Simulation summary

intermetallic LaY2ScIn4 (11-20) (space group No. 166), film 13.1 angstroms in thickness by r2SCAN -> mean nearest-neighbour (NN) spacing 3.180 Å, separation of the film's two opposite outermost atomic planes 11.37 Å, smallest interatomic separation 3.110 Å
IrIn2 (space group Fm-3m), (110) surface, 11.2 Å film by r2SCAN -> mean nearest-neighbour (NN) spacing 2.712 Å, separation of the film's two opposite outermost atomic planes 8.972 Å, smallest interatomic separation 2.679 Å